Calculated properties

formula  space group  case  method  remark  result
Ce-alloyed polar Pca2₁ HfO$_2$ with Ce on 6.25% of cation sites  -  (111) film, -2% biaxial strain, Hf$_{30}$Ce$_2$O$_{64}$ SQS cell, homogeneous polarization switching via the tetragonal phase  DFT-LDA  not checked against measurements; the tetragonal structure is distorted  polarisation switching barrier 61.4 meV per formula unit; energy of the polarization-reversed state with respect to the starting state, for a fixed dopant arrangement 9.0 meV per formula unit; P$_{sp}$ (half the switching charge along c) 57.7 μC/cm2
H-saturated Si(001)-(2×1) surface  -  neutral Sn atom on Si's site, in-plane supercell area of 2.36 nm²  HSE06-D3(BJ)//r2SCAN+rVV10  its k-points omit Γ, so the gap may be too wide  calculated gap of the thin slab with its surface states (with Sn in the sixth atomic layer) 1.77 eV; highest occupied level of the slab (with Sn in the sixth atomic layer, relative to vacuum) -5.23 eV; lowest unoccupied level of the slab (with Sn in the sixth atomic layer, relative to vacuum) -3.46 eV; calculated gap of the thin slab with its surface states (with Sn in the ninth atomic layer) 1.77 eV; highest occupied level of the slab (with Sn in the ninth atomic layer, relative to vacuum) -5.23 eV; lowest unoccupied level of the slab (with Sn in the ninth atomic layer, relative to vacuum) -3.46 eV
InGaZnO4  P2/m  interstitial Ga, Ga and Zn ordered in rows, charge +3  r2SCAN meta-GGA  such values missed their lab check; metastable, as the same atoms form a lower defect  initial-state O 1s core-level binding-energy shift relative to the perfect crystal (single atom 1.5 Å from the defect center, lower value of the 2 inequivalent sites at that distance) 1.28 eV; initial-state O 1s core-level binding energy shift relative to the pristine crystal for an atom 1.5 Å from the defect center (higher value of 2 inequivalent site types at that distance) 1.49 eV; ΔE$_B$(O 1s) w.r.t. perfect bulk (initial-state approx., 1 atom, 2.1 Å from defect center) 1.24 eV; ΔE$_B$(O 1s) w.r.t. perfect bulk (initial-state approx., 1 atom, 2.7 Å from defect center) 1.09 eV; ΔE$_B$(O 1s) w.r.t. perfect bulk (initial-state approx., 1 atom, 2.9 Å from defect center) 1.28 eV; initial-state O 1s core-level binding-energy shift relative to the perfect crystal (single atom 3.0 Å from the defect center, lower value of the 2 inequivalent sites at that distance) 0.97 eV
germanium (Ge)  Fd-3m, No. 227  substitutional Sn on the Ge site at the 90° Shockley partial dislocation, Burgers vector 1/6⟨112⟩, line along ⟨110⟩, glide plane (111), core structure: glide set, with the double-period reconstruction, one defect per 16.1 Å of line  HSE06 on r2SCAN geometries  the same calculation in r2SCAN missed its lab check in Si; an electronic state is unsure  defect–dislocation binding energy at E$_F$ = E$_V$ + 0.04 eV, positive for attraction 0.36 eV; defect–dislocation binding energy at E$_F$ = E$_V$ + 0.61 eV, positive for attraction 0.36 eV
alpha-quartz silicon dioxide  -  O-As pair ($\mathrm{O_{i}}$–$\mathrm{As_{Si}}$), charge 0, spin 1/2, about C1 symmetry, nucleus: As with 5 O at 1.71 to 1.78 Å, part of the defect, 1.72 Å from the atom with the most spin  r2SCAN on HSE06 geometries  -  arsenic-75 quadrupolar coupling constant C$_Q$ -52.2 MHz; atomic spin population (Voronoi partitioning) -0.021 electrons
bare C54-TiSi2(001)  -  intact adsorbed HNMe2, coverage 0.64 per nm²  r2SCAN on r2SCAN+rVV10 geometries  the thin slab distorts; the surface is metastable, as it has a lower form  WF after adsorption 3.24 eV
bare Ru(0001)  -  reaction SiH2(NEt2)2 → C8H21N2Si* + H* (by C-H scission; SiH2(NEt2)2 = bis(diethylamino)silane) at a full inhibitor layer of (dimethylamino)trimethylsilane (bound by SiMe3(NMe2) → SiC5H14N* + ½ H2; 1.9 per nm²), 1.57 nm² cell  r2SCAN+rVV10  an unconfirmed saddle; the inhibitors move aside, over an unknown barrier  q$_B$(reacting Ru, TS) from Bader charge analysis 0.10 e; q$_B$(reacting C, TS) from Bader charge analysis -0.17 e; q$_B$(reacting H, TS) from Bader charge analysis -0.04 e
nitrogen vacancy near the Si$_3$N$_4$/Si(111) interface  -  2.9 Å from interface 2 in a-Si$_3$N$_4$, coordinated by 3 Si  HSE06 hybrid DFT  one site in one model  net spin polarization N↑ − N↓ in charge state -1 0.00 μ_B; shortest Si-Si distance across the vacancy in charge state -1 2.30 Å